Calculated properties

substitutional Ge on an Ga site with added H near the amorphous Al2O3/amorphous InGaZnO4 interface, 2.2 Å into the amorphous InGaZnO4 from interface 1 / HISS (remark: one site in one model; shallow levels aren't counted) / stable charge state across the a-InGaZnO4 band gap: 2 e
V_O + 2 H near the a-SiO2/a-InGaZnO4 interface, 6.4 Å into the amorphous InGaZnO4 from interface 1 / HSE06 (remark: one site in one model; shallow levels aren't counted; the passivant doesn't stay bonded at the defect; includes a wider rearrangement of the stack; its depth differs with its charge) / stable charge state across the a-InGaZnO4 band gap: 4 e
an O vacancy near the interface of amorphous HfO2 on amorphous InGaZnO4, 5.7 Å into the amorphous HfO2 from interface 1, at a site bonded to 3 Hf / TASK (remark: one site in one model; shallow levels aren't counted; a lower structure may be missing) / stable charge state across the a-InGaZnO4 band gap: 2 e